Calculated properties

crystal & system & functional & remark & result \\
\hline
freestanding HfO$_2$ membrane with (111) faces and 5 cation layers, derived from the centrosymmetric Pbcn polymorph & indexed with a = 4.9 Å, b = 5.7 Å, c = 5.2 Å, coverage of 1 HF per 48 Å² on each surface & LDA on r2SCAN+rVV10 geometries & not checked against measurements; the bare film is only metastable; it may have no barrier to the lower form; only metastable & integral adsorption energy per HF, starting from the uncovered film (negative for exothermic uptake) -2.752 eV \\
vacuum-separated Hf$_{0.5}$Zr$_{0.5}$O$_2$ (001) slab containing 3 cation planes and constructed from the non-centrosymmetric orthorhombic structure (space group Pca2_1) & polar direction c, Hf/Zr/Hf/Zr plane sequence, 1×2 slab cell, O²⁻ addition (positive face) and removal (negative face), 1 of each per 53 Å² cell & r2SCAN on r2SCAN+rVV10 geometries & not checked against measurements; the bare film is only metastable; it may have no barrier to the lower form; only metastable & formation energy per surface charge pair, referenced to the bare film (negative values are favorable) -2.027 eV \\
vacuum-separated ZrO$_2$ (011) slab containing 8 cation planes and constructed from the non-centrosymmetric orthorhombic structure (space group Pca2_1) & polar axis along c, 1×2 cell, F⁻ adsorption on the positive face and F-for-O substitution on the negative face, 1 of each per 76 Å² cell & LDA on r2SCAN+rVV10 geometries & not checked against measurements; includes the effect of the field from its faces' net charge; the bare film is only metastable; it may have no barrier to the lower form; only metastable & reaction energy per pair of surface charges added to the bare film, consuming HF and releasing H$_2$O (negative = favorable) -4.275 eV \\